Simulation summary

Within PET-OMat-S (machine-learned potential), Mg4NiPdGe2 (magnesium nickel palladium germanide) (P-6m2) is found to have a wavenumber of the lowest-lying optical phonon at the Brillouin zone centre (negative if imaginary) of 79.85 1/cm.
Within r2SCAN+D3(BJ), ScSiTe3 (R-3) is found to have a formation energy from the elements of -0.81 eV per atom.
CdGePAs (P1) was studied in PET-OMAD-S (machine-learned potential), where its shear sound speed (polycrystalline) equals 2.420 km/s and its Debye temperature ΘD from the average sound velocity equals 281.0 K.
SrVMnP2 (I-4m2) was studied in PET-OMat-S (machine-learned potential), where its wavenumber of the lowest-lying optical phonon at the Brillouin zone centre (negative if imaginary) equals 111.7 1/cm.